First-principles data

| Formula | System | Method | Remark | Free-surface segregation energy from an interstitial site in bulk Cu (negative if bound), solute on the Cu fracture surface [eV] |
|---|---|---|---|---|
| N at the Ta-terminated Cu(111)/B1-TaN(111) coincidence interface | Γ = 1/0.72 atoms/nm², 13:9 interface supercell, twisted by 13.9°, TaN lattice strained -2.3% and -2.3% | DFT-r2SCAN | not checked against measurements; an idealized interface, with no sites tried inside the TaN; the partner has distorted; the conductor would break within itself first | -0.65 |